Crystal, Space group, Case, Theory, Remark, "Equilibrium activation energy of diffusion by C vacancies, from its most stable site (Zr-rich) [eV]", "Equilibrium activation energy of diffusion by C vacancies, from its most stable site (C-rich) [eV]"
cubic zirconium monocarbide (ZrC), Fm-3m, "Pt in solid solution, rich limits set by the pure elements or spontaneous vacancies, ignoring other compounds", PBEsol on r²SCAN geometries, the same calculation in r2SCAN missed its lab check, 3.07, 4.37